First-principles data

formula	case	functional	remark	result
a-Si₃N₄ slab terminated by NH₂ (4.3 nm⁻²) and NH (4.3 nm⁻²)	bis(acetylacetonato)dioxomolybdenum adsorbed on a full inhibitor layer of acetylacetone (enol) (bound by Hacac + NH2* → C5H7O2* + NH3; 3.4 per nm²), 1.16 nm² cell	r2SCAN+rVV10	crowded by its periodic images; one patch of a glass that a learned potential made; the slab has a lower form	d(H_mol···O_inh), shortest 2.40 Å; Mo height of the precursor above the pristine layer's top heavy atom 1.6 Å; Q_Bader(adsorbate) -0.02 e
amorphous SiO2 with 4.1 OH per nm²	(2,4-dimethylpentadienyl)(ethylcyclopentadienyl)ruthenium adsorbed on a full inhibitor layer of trimethoxy(propyl)silane (bound by Si(nPr)(OMe)3 + H* → SiC5H13O2* + CH4O; 2.8 per nm²), 1.45 nm² cell	r2SCAN+rVV10	one patch of a glass that a learned potential made; the slab has a lower form	d(H_mol···O_inh), shortest 2.35 Å; Ru height of the precursor above the pristine layer's top heavy atom 2.8 Å; Q_Bader(adsorbate) 0.01 e
pristine Ru(0001)	(2,4-dimethylpentadienyl)(ethylcyclopentadienyl)ruthenium adsorbed on a full inhibitor layer of acetylacetone (enol) (bound by Hacac → C5H7O2* + ½ H2; 2.5 per nm²), 1.57 nm² cell	r2SCAN+rVV10	-	d(H_mol···O_inh), shortest 2.25 Å; Ru height of the precursor above the pristine layer's top heavy atom 0.2 Å; Q_Bader(adsorbate) 0.00 e
bare TiSi₂ (C54) (001)	tetrakis(dimethylamido)hafnium adsorbed on a full inhibitor layer of trimethoxy(propyl)silane (bound by Si(nPr)(OMe)3 → SiC5H13O2* + CH3O*; 1.3 per nm²), 1.57 nm² cell	r2SCAN+rVV10	the slab has a lower form	d(H_mol···O_inh), shortest 2.39 Å; Hf height of the precursor above the pristine layer's top heavy atom 2.0 Å
amorphous Al₂O₃ with 7.2×10¹⁴ OH/cm²	bis(ethylbenzene)molybdenum adsorbed on a full inhibitor layer of acetic acid (bound by AcOH + OH* → C2H3O2* + H2O; 5.4 per nm²), less one molecule per cell,, 1.11 nm² cell	r2SCAN+rVV10	one patch of a glass that a learned potential made; the reference layer relaxed to a lower form; the slab has a lower form	d(H_mol···O_inh), shortest 2.25 Å; Mo height of the precursor above the pristine layer's top heavy atom 1.5 Å; Q_Bader(adsorbate) 0.02 e
pristine W(110)	(cyclopentadienyl)tris(dimethylamido)hafnium adsorbed on a full inhibitor layer of butanoic acid (bound by nPrCOOH → C4H7O* + O* + ½ H2; 4.0 per nm²), 1.48 nm² cell	r2SCAN+rVV10	-	d(H_mol···O_inh), shortest 2.35 Å; Hf height of the precursor above the pristine layer's top heavy atom 1.1 Å; Q_Bader(adsorbate) 0.03 e
pristine Cu(111)	tetrakis(tert-butoxo)hafnium adsorbed on a full inhibitor layer of acetic acid (bound by AcOH → C2H3O2* + ½ H2; 6.7 per nm²), less one molecule per cell,, 1.48 nm² cell	r2SCAN+rVV10	-	d(H_mol···O_inh), shortest 2.40 Å; Hf height of the precursor above the pristine layer's top heavy atom 3.4 Å; Q_Bader(adsorbate) 0.01 e